Calculated properties

CSi3 (P3m1) / GFN1-xTB (tight binding) / lowest optical phonon at the zone centre (negative if imaginary): 60.41 cm⁻¹
Sn3Bi2 (P-3m1), on the lattice of Pb3Bi2 / DFT (PBE) / lowest optical phonon at the zone centre (negative if imaginary): 30.39 cm⁻¹
Mo2S2SeTe (P3m1), +1% axial strain in the [0001] direction / PBE+D3(BJ) / lowest optical phonon at the zone centre (negative if imaginary): 31.15 cm⁻¹
half-Heusler NbCoSb, +2.4% biaxial strain in (001), no Poisson relaxation / PET-OMAD-S (machine-learned potential) / lowest optical phonon at the zone centre (negative if imaginary): 164.4 cm⁻¹
La2CoNiSe6 (R-3) / MACE-MPA-0 (machine-learned potential) / lowest optical phonon at the zone centre (negative if imaginary): 64.28 cm⁻¹
PbSi11 (Cm) / PET-MAD-S 1.6 (machine-learned potential) / lowest optical phonon at the zone centre (negative if imaginary): 59.27 cm⁻¹
hexagonal InN, +1.5% isotropic strain within the (0001) plane / GFN1-xTB (tight binding) / lowest optical phonon at the zone centre (negative if imaginary): 67.52 cm⁻¹
Ag2GaAlS4 (I-4) / DFT (PBEsol) / lowest optical phonon at the zone centre (negative if imaginary): 35.12 cm⁻¹ / mean electronic relative permittivity: 6.780
GeSi3 (P-4m2), -4.5% biaxial strain in (001), no Poisson relaxation / PET-OMat-S (machine-learned potential) / lowest optical phonon at the zone centre (negative if imaginary): 106.7 cm⁻¹
ZrSnO4 (Cmmm) / DFT (PBEsol) / lowest optical phonon at the zone centre (negative if imaginary): 118.3 cm⁻¹ / mean electronic relative permittivity: 4.724 / long-wavelength refractive index (mean over directions): 2.173
AlB2-type ZrB2, +2.4% axial strain in the [11-20] direction / PET-OMat-S (machine-learned potential) / lowest optical phonon at the zone centre (negative if imaginary): 433.8 cm⁻¹
AlH3 (R-3c), -2.4% biaxial strain in the (0001) plane, other dimensions held / DFT (LDA) / lowest optical phonon at the zone centre (negative if imaginary): 270.8 cm⁻¹